{"compound": "NiPt2P6", "space_group": "Pbca", "method": "DFT (r2SCAN)", "volume [Å^3/atom]": 15.0}